[r2SCAN] MgLa2YO in P4/mmm, no. 123, neutral yttrium antisite on the lanthanum site (YLa), 30 atoms/cell: mean outward shift of the defect site's first shell of neighbours = -0.190 Å, largest shift of a host atom = 0.190 Å
[r2SCAN] Ba5Sr5Mg2 in C2/m, no. 12, neutral vacancy on the barium sublattice (VBa) (next to 4 Ba and 8 Sr), 36 atoms/cell: mean outward shift of the defect site's first shell of neighbours = -0.056 Å, largest shift of a host atom = 0.286 Å
[r2SCAN] Mg2Cd4ZnSe7 in R3m, no. 160, neutral vacancy on the magnesium sublattice (VMg) (site 1 of 2), 42 atoms/cell: mean outward shift of the defect site's first shell of neighbours = -0.062 Å, largest shift of a host atom = 0.254 Å
[r2SCAN] Cd5Hg2S6Se in Imm2, no. 44, neutral vacancy on the cadmium sublattice (VCd) (site 3 of 5), 28 atoms/cell: mean outward shift of the defect site's first shell of neighbours = 0.036 Å, largest shift of a host atom = 0.069 Å
[r2SCAN] La5GeSe4 in I4/m, no. 87, neutral vacancy on the lanthanum sublattice (VLa) (next to 1 Ge and 5 Se), 30 atoms/cell: mean outward shift of the defect site's first shell of neighbours = 0.060 Å, largest shift of a host atom = 0.103 Å
[PBEsol] Au8In in C2/m, no. 12, neutral vacancy on the gold sublattice (VAu) (site 2 of 3), 27 atoms/cell: mean outward shift of the defect site's first shell of neighbours = -0.056 Å, largest shift of a host atom = 0.141 Å
[r2SCAN] Ta7NbC4 in P3m1, neutral Ta vacancy (site 2 of 7), 48-atom cell: mean outward shift of the defect site's first shell of neighbours = 0.062 Å, largest shift of a host atom = 0.080 Å
[r2SCAN] ZrNb2Al in P4/mmm, no. 123, neutral vacancy on the zirconium sublattice (VZr), 32 atoms/cell: mean outward shift of the defect site's first shell of neighbours = -0.065 Å, largest shift of a host atom = 0.168 Å
[r2SCAN] Sr3Rh2Cu in R-3c, neutral Sr vacancy, 24-atom cell: mean outward shift of the defect site's first shell of neighbours = 0.219 Å, largest shift of a host atom = 0.940 Å
[r2SCAN] SrPtNiGa2 in P4/nmm, no. 129, neutral nickel antisite on the gallium site (NiGa) (4-fold site), 30 atoms/cell: mean outward shift of the defect site's first shell of neighbours = 0.008 Å, largest shift of a host atom = 0.079 Å
[r2SCAN] Cs2NaVI6 in P-3m1, no. 164, neutral vacancy on the iodine sublattice (v(I)), 30 atoms/cell: mean outward shift of the defect site's first shell of neighbours = 0.232 Å, largest shift of a host atom = 0.310 Å
[r2SCAN] Hf3NbV8 in Cm, no. 8, neutral vacancy on the hafnium sublattice (v(Hf)) (next to 3 Hf, 1 Nb and 12 V), 36 atoms/cell: mean outward shift of the defect site's first shell of neighbours = 0.100 Å, largest shift of a host atom = 0.185 Å
[r2SCAN] Ag5Al in P4/mmm, no. 123, neutral aluminum antisite on the silver site (AlAg) (site 3 of 3), 24 atoms/cell: mean outward shift of the defect site's first shell of neighbours = -0.021 Å, largest shift of a host atom = 0.031 Å
[r2SCAN] Ta3NbP4 in Pmm2, no. 25, neutral vacancy on the phosphorus sublattice (VP) (site 1 of 4), 32 atoms/cell: mean outward shift of the defect site's first shell of neighbours = 0.017 Å, largest shift of a host atom = 0.056 Å
[r2SCAN] CdHg2Te3 in P3m1, no. 156, neutral vacancy on the cadmium sublattice (VCd) (site 1 of 2), 36 atoms/cell: mean outward shift of the defect site's first shell of neighbours = -0.235 Å, largest shift of a host atom = 0.320 Å
[r2SCAN] wurtzite cadmium telluride, neutral tellurium antisite on the cadmium site (TeCd), 36 atoms/cell: mean outward shift of the defect site's first shell of neighbours = 0.203 Å, largest shift of a host atom = 0.287 Å